According to r²SCAN, BaTa2O6 in P4/mmm (remark: without LO-TO splitting) has a highest zone-center phonon frequency of 888 cm⁻¹. At the r2SCAN+rVV10 level, Ba3I3Sb in Pmmm shows a net magnetic moment of 0.00 μB per atom. According to r²SCAN, O4SnTi in Cmmm has a calculated band gap of 2.21 eV. According to r2SCAN+U, LiVPO4 in Pnma has a largest atomic moment of 2.28 μB, a magnetisation of 0.00 T and a lead of parallel spins over the best other order of -4 meV per magnetic atom.